DFT results

With rVV10, we obtain for C4H5N2O3P in P21/c, no. 14 (at 3 GPa) (remark: doubtful) a hole mass (harmonic mean over directions) of 2.334 m_e.
Calculations on C4H12Br2CuN20 in P4nc, no. 104 with DFT-LDA yield a hole mass (harmonic mean over directions) of 1.125 m_e and a largest spin moment on one atom of 0.573 μB.
Calculations on scheelite LuNbO4 in I41/a, no. 88 (+1.6% biaxial strain in the (001) plane) with GGA-PBEsol (remark: doubtful) yield a hole mass (harmonic mean over directions) of 1.999 m_e.
With r2SCAN meta-GGA, we obtain for IrSbP in P21/c, no. 14 (remark: doubtful) a hole mass (harmonic mean over directions) of 0.320 m_e.